| Compound | Space group | Method | Density of states within about 0.4 eV of the Fermi level [states/eV per atom] |
|---|---|---|---|
| Mg2NiGa8 | P4/mmm | r2SCAN | 0.335 |